DFT results

## amorphous HfO2 on amorphous In3GaZn2O8, Hf atom (bonded to 6 O at 1.99 to 2.25 Å; 2.4 Å from the defect's centre; 0.5 Å into the amorphous HfO2 from the interface) at an O vacancy (charge 0; 1.6 Å into the amorphous In3GaZn2O8 from the interface) in a stack
PBEsol ΔSCF on HSE06 geometries results
remark: atoms' shifts narrowly missed their lab check; one small model of the interface; the frozen core made Hf's shifts 21% too large in test molecules
core-level Hf 4f binding-energy shift (relative to the same atom without the defect): -0.14 eV
initial-state part of the Hf 4f shift (relative to the same atom without the defect): 0.13 eV
final-state (screening) part of the Hf 4f shift (relative to the same atom without the defect): -0.27 eV